First-principles data

RPBE predicts that P substituting for Si at the (101) twin boundary in C54 TiSi2 (1.24 solute atoms per nm², with a the shortest axis and c the longest) (remark: not checked against measurements; the solute's site lies off the boundary plane) has a segregation energy from the same sort of site in bulk TiSi2 (negative if bound) (most stable site) of 0.08 eV.